Simulation summary

According to DFT-HSE06, ThCoSb (space group F-43m) has a theoretical smallest direct band-gap energy E_g,dir of 1.79 eV. According to DFT-HSE06, Os4Ga2Al2Ge3 (space group P-4c2) has a theoretical smallest direct band-gap energy E_g,dir of 1.47 eV.